r2SCAN gives the (110) surface of MoPd8 in I4/mmm (17.4 Å film) an electronic density of states near the Fermi level (within about 0.2 eV) of 0.844 states/eV per atom.
r²SCAN+rVV10 gives a substitutional zinc impurity at the tantalum site (Zn_{Ta}) in TaB2 in P-3m1 (1 in every 18 substituted) an electronic density of states near the Fermi level (within about 0.4 eV) of 0.293 states/eV per atom.
HISS gives TaWCN in P-6m2 an electronic density of states near the Fermi level (within about 0.2 eV) of 0.078 states/eV per atom.
r2SCAN predicts that a substitutional nitrogen impurity at the oxygen site (N_{O}) (next to 2 Cu) in YCuO3 in Pbcm (1 in every 24 substituted) has a ΔE_sub of 4.16 eV.
HSE06 predicts that Cu2SnTe3 in Imm2 (remark: doubtful: it includes the strain energy of another functional's geometry) has a formation enthalpy of -0.25 eV atom⁻¹. As measured, Cu2SnTe3 (phase not stated) has a formation enthalpy of -0.205 eV/atom (298 K, EMF).
r²SCAN+rVV10 gives a neutral Pt vacancy in Co2Pt in Pnma (24-atom cell, Co-rich) (remark: doubtful: it includes the strain energy of another functional's geometry) an E_f of 1.93 eV.
PET-OMat-S (machine-learned potential) predicts that a neutral Ga vacancy in NbV2Ga2 in C2/m (30-atom cell, from the pure elements) has an E_f of 2.60 eV.
optB86b-vdW gives a substitutional lead impurity at the gold site (Pb_{Au}) in Au3NbTe4 in P-43m (1 in every 12 substituted) (remark: doubtful: it includes the strain energy of another functional's geometry) a ΔE_sub of 1.60 eV.
HSE06 predicts that a (11-20)-cut slab of Fe3CoNi (around 7 angstroms thick, outermost iron swapped out for manganese) has a theoretical energy band gap of 0.00 eV.
r²SCAN+SOC predicts that a neutral zirconium interstitial (Zr_{i}) in Zr4GaSnN2 in P-6m2 (32-atom simulation cell, with respect to the elemental phases) (remark: doubtful: it includes the strain energy of another functional's geometry) has an E_f of 1.60 eV.
HSE06 gives a (100)-cut slab of Ag5Al3 (thickness ≈ 9 Å, indexed as {103} in the underlying tetragonal cell, Pd substituted for the outermost Ag) a theoretical energy band gap of 0.00 eV.
r2SCAN gives a neutral vacant tellurium site (Va_{Te}) (site 1 of 2) in Sc6Ge2PTe3 in C2/m (36-atom simulation cell, with respect to the elemental phases) an E_f of 3.79 eV.
PBEsol gives a neutral Ru-on-W antisite in TiNbWRu in Pmmm (32-atom cell) an electronic density of states near the Fermi level (within about 0.4 eV) of 0.560 states/eV per atom.
r²SCAN+SOC gives SrPd2In in P6_3/mmc an electronic density of states near the Fermi level (within about 0.2 eV) of 0.461 states/eV per atom.
HSE06 predicts that a substitutional lutetium impurity at the magnesium site (Lu_{Mg}) (2-fold site) in MgB7 in C2/m (1 in every 8 substituted) has a ΔE_sub of -1.06 eV.
LDA predicts that an atomically thin sheet of MnCoS2 in P-4m2 (thickness 1 layer) has an electron work function of 5.10 eV.
r²SCAN+rVV10 gives LiAgMoO4 in I-4 a formation enthalpy of -1.77 eV atom⁻¹.
r2SCAN predicts that Co2Pd2Ni in I4mm has a net spin moment of 1.01 μ_B/atom.
HSE12s gives body-centered tetragonal Ga (101) (9.5 Å thick film) (remark: doubtful: it includes the strain energy of another functional's geometry) a surface formation energy of 0.48 J/m². When Ga (Cmce) is measured, the mean surface energy is 0.77 J/m² (293 K).
HSE06 predicts that a substitutional niobium impurity at the cadmium site (Nb_{Cd}) in zinc-blende CdTe in F-43m (x_Nb = 6.25%) (remark: doubtful: the k-mesh, or the interpolation on it, may be too coarse) has a theoretical largest energy gap near the Fermi level of 1.242 eV, a total magnetic moment per cell of 3 μ_B and a highest spin moment of any atom of 1.497 μ_B. In the lab, undoped CdTe (F-43m) shows a band gap of 1.45 eV (bulk).
PBEsol predicts that SmCoSb2 in P4/nmm has a lattice constant a of 4.279 Å, a c-axis lattice parameter of 9.768 Å, a mass density of 8.409 g cm⁻³, an average nearest-neighbour interatomic distance of 2.812 Å and a minimum nearest-neighbour distance of 2.512 Å.
HSE06 predicts that RbKSe5 (010) in Cm (8.4 Å thick film) has a theoretical direct band gap of 1.789 eV.
SG4 gives a neutral rhodium-on-palladium antisite defect (Rh_{Pd}) (site 1 of 3) in Ca4RhPd3 in P4/mmm (32-atom simulation cell, with respect to the elemental phases) (remark: doubtful: it includes the strain energy of another functional's geometry) an E_f of 0.93 eV.
HSE06 gives an atomically thin sheet of MnCr2O8 an ionization potential (IP) of 9.88 eV.
PBEsol predicts that NaInO2 in R-3m has an average volume per atom of 12.5 Å^3/atom.
LDA predicts that Sc substituting for Mg in wolframite-type MgMoO4 in P2/c (1 in 4) has a total magnetic moment per cell of 0.964 μ_B and a highest spin moment of any atom of 0.322 μ_B.
r2SCAN predicts that La4Ag3Cu in P4/mmm has a lattice constant a of 3.767 Å, a c-axis lattice parameter of 15.12 Å, a mass density of 7.297 g cm⁻³, an average nearest-neighbour interatomic distance of 3.245 Å and an average distance d_avg from Cu to the 8 nearest atoms of 3.176 Å.
PBEsol gives Zr3RhCo2Ga3 (10-10) in P-62m (12.0 Å thick film) an electron work function of 4.03 eV.
HSE06 gives Fe3Al2 (010) in Fdd2 (6.1 Å thick film) a theoretical energy band gap of 0.00 eV.
HSE06 predicts that a substitutional silicon impurity at the bismuth site (Si_{Bi}) in GeBiTe3 in P2_1/m (x_Si = 12.5%) has an electronic density of states near the Fermi level (within about 0.4 eV) of 0.399 states/eV per atom.
PET-OMAD-S (machine-learned potential) predicts that Ru5AuGa6 in Immm has a lowest Γ-point phonon frequency excluding acoustic modes (imaginary reported as negative) of 89.11 cm-1.
r2SCAN predicts that In4GaBAs6 in P1 has a lattice constant a of 4.094 Å, a lattice constant b of 8.175 Å and a c-axis lattice parameter of 9.343 Å.